Simulation summary

formula; symmetry; system; method; remark; calculated band gap [eV]; experiment
ordered Ga₀.₅Al₀.₅As; P3m1, #156; -; GW (G0W0 from PBE); -; 1.53; -
BaSiSnZn₂; I4mm, #107; -; LDA; -; 0.00; -
ordered InP₀.₂As₀.₈; I-4m2, #119; -; SOGGA11; doubtful: the gap is so narrow that the bands may be crossed or inverted; 0.05; -
Ca2Cu2SiGe; P-6m2; -; HISS; doubtful: it relaxed to a cell whose proportions differ from the given one's by over 8%; 0.00; -
indium antimonide; P4₂/mnm, #136; -; r²SCANh; -; 0.49; InSb (sphalerite, F-43m): band gap = 0.18 eV (at Γ)
Ag₂K₂S₄Zr; C222, #21; -; DD-r²SCANH+SOC; -; 3.61; -
CGe2Si5; I-42m; +1.5% shear strain between [110] and [001]; PBEsol+D3(BJ); doubtful: the gap is so narrow that the bands may be crossed or inverted; 0.05; -
AsB₃PSb; Imm2, #44; 6 GPa; B1WC; -; 1.30; -
Lu2SbO2; I4/mmm; on the lattice of La2SbO2; HSE06; -; 0.00; -
Sb2AlAs3; P-3m1; -; HSE06; -; 0.00; -
Ru₂VZn; P4/mmm, #123; uniaxial [110] strain of -1.5%; r2SCAN; -; 0.00; -
KNaLi2Be4Sb3P; Cm; -; HSE06; -; 1.11; -
InGaZnO4; R3m; -; AM05; -; 1.26; InGaZnO4 (R-3m): band gap = 3.5 eV (single crystal)
Ge₂MoSi₄Ti₂; C222, #21; -; r2SCAN; -; 0.00; -
Rb2LaYTe4; P2/m; -; HSE12s; -; 2.08; -
O₆SbScSr₂; I4/m, #87; -0.8% (110) biaxial strain; DD-r²SCANH; -; 6.99; -
AsBaK; F-43m, #216; -; LDA; -; 0.76; -
CsKLi₂Te₄Zr; P2, #3; lattice fixed to that of CsKLi₂ZrSe₄; HSE06; -; 2.01; -
Cd₃Mg₂Se₂Te₃; Imm2, #44; 2 GPa; HSE06; -; 2.04; -
MoTaV₆; P4/mmm, #123; -; HSE06; -; 0.00; -
Zn4GaSi; Pmmm; on the lattice of Zn4GaAl; r²SCAN+SOC; -; 0.00; -
CaSeTe₃Zn₃; R3m, #160; (0001) in-plane biaxial strain of +1.6%, no out-of-plane cell relaxation; r²SCAN+D3(BJ)-ATM; -; 1.70; -
As2OSeS; P1; -1.6% biaxial strain in the (010) plane; rVV10; -; 0.55; -
Cl₂FRb; P4/mmm, #123; uniaxial [100] strain of +0.5%; B3LYP; -; 4.18; -
InGeTe2; R-3m; -; HISS; -; 0.00; -
ordered Sr₀.₇₅Ca₀.₂₅O₂; P2, #3; -; HSE06; -; 5.11; -
Ru2NiAl3; P-3m1; -; revTPSS; -; 0.00; -
Ag₃LaSi; Cm, #8; lattice fixed to that of LaAg₃Ga; HSE06; -; 0.00; -
BaIr₂Ti₂; I4/mmm, #139; -; r2SCAN; -; 0.00; -
L12 Co₃Ta; Pm-3m, #221; +0.75% (001) biaxial strain; SCAN; -; 0.00; -
CNTa₂V₂; P-3m1, #164; -; LDA; -; 0.00; -
C₅Si₄Zr; I-4, #82; lattice fixed to that of TiSi₄C₅; LAK; -; 2.45; -